DFT-PBE gives a (001) film of Hf2Au (about 12 Å thick, with manganese in place of the outermost hafnium) a workfunction of 3.50 eV.

DFT-HSE06 predicts that a zinc blende Si0.5Ge0.5(110) slab (film thickness: 7.9 Å, termination: H) has an EA of 3.09 eV.

PBE+D3(BJ) predicts that monoclinic ordered BiSb3Se2.5S0.5Te3 (space group Pm, No. 6) has an average distance from Se to its 3 nearest neighbors of 2.906 Å and an average distance from S to its 3 nearest neighbors of 2.698 Å.

SevenNet-l3i5+D3(BJ) (machine-learned potential) predicts that Sc substituting for Hf in ZrHfO4 (space group P-4m2) (1 in 4) has a ΔE_sub of 2.61 eV.

DFT-PBEsol predicts that a (001)-oriented surface of tetragonal diiron arsenide (Fe2As) (space group P4/nmm, No. 129) (film thickness 17.3 Å) has a net magnetization of 1.07 μB/atom.

LAK predicts that a neutral In monovacancy in a sheet of InSbSe3 (35 atoms/cell) (remark: doubtful) has a workfunction of 6.11 eV.

DFT (LDA) gives the (110) surface of RhPtAl2 (space group P4/mmm) (11.0 Å film) a surface energy γ of 1.61 J/m2.

DFT-PBEsol gives K substituting for Rb in Cs3RbF4 (space group Pm-3m) (1 in 4) a ΔE_sub of 0.07 eV.

DFT-PBEsol gives monoclinic TiMoAl4 (space group C2/m, No. 12) a mean atomic volume of 15.2 A^3/atom.

DFT-r2SCAN gives a Nb substitutional on Ta in γ′-TaCo3 (sublattice concentration 1/8) an electronic density of states near the Fermi level (within about 0.4 eV) of 0.833 states/eV per atom.

PBE+D3(BJ) gives monoclinic Ti2Sn2AsSe7 (space group Cm, No. 8) (pair in the close arrangement) a pair interaction energy E_int (negative values indicate attraction) of -0.474 eV.

SevenNet-l3i5 (machine-learned potential) predicts that a neutral Sb monovacancy in cobalt triantimonide skutterudite (32-atom simulation cell, Sb-rich chemical potentials) has a formation energy E_f of 2.12 eV.

In the lab, Al (fcc, Fm-3m) shows a mean surface energy of 1.169 J/m² (polycrystal, ultrasonic measurement). MEAM (force field) predicts that a (111)-oriented surface of cubic aluminium (Al) (space group Fm-3m, No. 225) (film thickness 16.2 Å) has a surface energy γ of 0.63 J/m2.

DFT-PBEsol gives a Mo substitutional on Ta in cubic YTaW4 (space group F-43m, No. 216) (sublattice concentration 1/4) an electronic density of states near the Fermi level (within about 0.4 eV) of 0.464 states/eV per atom.

DFT-PBEsol gives KBi2 (space group Fd-3m) (remark: doubtful: the k-mesh, or the interpolation on it, may be too coarse) a mean atomic volume of 34.7 A^3/atom.

HSEsol predicts that cubic ordered Al0.25Ga0.75P (space group P-43m, No. 215) has a calculated band-gap energy of 2.21 eV.

PET-OMAD-S (machine-learned potential) predicts that neutral antisite Nb on the Al sublattice in hexagonal Nb3AlC2 (space group P63/mmc, No. 194) (48-atom supercell, referenced to the pure elements) has a formation energy E_f of 1.14 eV.

DFT-PBEsol predicts that a neutral N monovacancy (site 7 of 8) in monoclinic GeSi2N4 (space group Pm, No. 6) (28 atoms/cell) (remark: doubtful) has a net spin magnetic moment per cell of 0.130 μB and a maximum local spin moment of 0.026 μB.

DFT-PBEsol predicts that TaFeBi (space group F-43m) has a CBM effective mass of 0.37 m_0.

PET-OMat-S (machine-learned potential) gives a neutral S monovacancy in a sheet of tungsten disulphide (WS2) (36-atom simulation cell, W-rich chemical potentials) a formation energy E_f of 1.78 eV.

DFT-PBE gives a neutral C vacancy in Ti2CN (space group R-3m) (28-atom cell) an electronic density of states near the Fermi level (within about 0.4 eV) of 0.329 states/eV per atom.

DFT-PBEsol predicts that an orthorhombic TiNbCu4(110) slab (space group Amm2, No. 38) (film thickness 3.8 Å) has a surface energy γ of 2.08 J/m2.

DFT-PBEsol predicts that a neutral Cs monovacancy in tetragonal CsOs2O6 (space group I41/amd, No. 141) (36 atoms/cell) has an electronic density of states near the Fermi level (within about 0.4 eV) of 0.606 states/eV per atom.

Experimentally, NiSi (Pnma) has a work function of 4.82 eV. DFT-PBEsol gives a (010)-oriented surface of orthorhombic nickel monosilicide (NiSi) (space group Pmmn, No. 59) (film thickness 9.8 Å) a workfunction of 4.97 eV.